Simulation summary

| Crystal | Case | Functional | Remark | Energy of the parent bulk crystal relative to the bulk monoclinic (P21/c) phase [meV per cation] |
|---|---|---|---|---|
| isolated slab with 8 metal-atom layers built from bulk ferroelectric Pca21 ZrO2 in the (101) orientation | polar c axis, 1 NH substituting for O per face in a 37 Å² surface cell | HSE06 on r2SCAN+rVV10 geometries | not checked against measurements | 62.7 |
| freestanding HfO2 membrane with (110) faces and 6 cation layers, derived from the tetragonal P42/nmc polymorph | HF adsorbed on both surfaces at 2 per 26 Å² each, indexed to lattice parameters 3.6, 3.6 and 5.2 Å | r2SCAN on r2SCAN+rVV10 geometries | not checked against measurements | 147.5 |